Simulation summary

Within PBEsol, intermetallic Pd₅Zn₄Al (110) [P4/mmm] (8.6-Å-thick slab) is found to have an E_vac − EF of 4.82 eV. Within r2SCAN, a thin (101̄1)-oriented layer of intermetallic Mg₈Ag₆Sn (thickness: approx. 13 Å, indexing: ordered cell, substitution: Zn for outermost Ag) is found to have an E_vac − EF of 3.99 eV. Within HSE12s, a (100) slab of yttrium iridium gallium silicide (YIr₂GaSi) [P4/nmm] (10.2-Å-thick slab) is found to have an E_vac − EF of 4.14 eV. Within SCAN+rVV10, intermetallic CaRhBi₂ (101) [P4/nmm] (8.2-Å-thick slab) is found to have an E_vac − EF of 4.19 eV. Within HSE06, the (100) surface of Ag7Cu2 [C2/m] (13.0 Å film) is found to have an E_vac − EF of 3.97 eV. Within r2SCAN, the (101) surface of VMo2B2 [P4/mbm] (8.2 Å film) is found to have an E_vac − EF of 3.90 eV. A thin (101̄0)-oriented layer of molybdenum vanadium carbide (MoVC₂) (thickness of about 10 Å, with substitution of the outermost C by B) was studied in HSE06, where its E_vac − EF equals 4.82 eV. Within vdW-DF2, intermetallic NbCo₂Cu (110) [Fm3̄m] (8.2-Å-thick slab) is found to have an E_vac − EF of 4.40 eV. intermetallic AuAg₄In (100) [C2/m] (17.3-Å-thick slab) was studied in r²SCAN-L (remark: doubtful: the k-mesh, or the interpolation on it, may be too coarse), where its E_vac − EF equals 4.07 eV. Within PBEsol, the (100) surface of HfCoSi [P4/nmm] (11.1 Å film) is found to have an E_vac − EF of 4.13 eV. Within r2SCAN, a (110) film of Fe4IrAl5 (about 8 Å thick, with In for the outermost Al) (remark: doubtful) is found to have an E_vac − EF of 4.10 eV. Within rev-vdW-DF2, a (100) slab of yttrium copper antimonide (YCuSb₂) [P4/nmm] (8.5-Å-thick slab) is found to have an E_vac − EF of 4.32 eV. Within r2SCAN, intermetallic FeIrCo₄ (110) [Pmmm] (4.1-Å-thick slab) (remark: not the ground state) is found to have an E_vac − EF of 5.00 eV. intermetallic Ti₃Rh₂Pd (110) [P4/mmm] (8.2-Å-thick slab) was studied in HSE06, where its E_vac − EF equals 4.19 eV. intermetallic MgIrAgIn (110) [F4̄3m] (9.1-Å-thick slab) was studied in LDA, where its E_vac − EF equals 4.56 eV. The (11-20) surface of VMo2CrN4 [P-6m2] (5.5 Å film) was studied in mBEEF, where its E_vac − EF equals 4.12 eV. Within r2SCAN, intermetallic Nb₂WMo₈ (001) [C2/m] (13.6-Å-thick slab) is found to have an E_vac − EF of 3.64 eV. Within HSE06, intermetallic TiNi₂ (101̄0) [P6₃/mmc] (8.1-Å-thick slab) is found to have an E_vac − EF of 4.00 eV. Within PBEsol, intermetallic Co₂NiAl₃ (112̄0) [P3m1] (8.1-Å-thick slab) is found to have an E_vac − EF of 4.29 eV. The (11-20) surface of Ba2PtGa [R3m] (4.5 Å film) was studied in HISS, where its E_vac − EF equals 2.40 eV. Within HSE06, the (001) surface of FePdSb4 [P21/c] (12.8 Å film) is found to have an E_vac − EF of 4.24 eV. A thin (101̄0)-oriented layer of intermetallic Au₅Ag (~9 Å thick ({11-20} of the parent hexagonal lattice), outermost Au replaced by Mg) was studied in PBEsol, where its E_vac − EF equals 3.27 eV. Within HISS, a (110) slab of yttrium aluminum carbide (YAlC) [Cmcm] (16.2-Å-thick slab) is found to have an E_vac − EF of 3.21 eV. Within HISS+SOC, the (001) surface of CuIn2Sb2 [P21/c] (11.2 Å film) is found to have an E_vac − EF of 3.99 eV.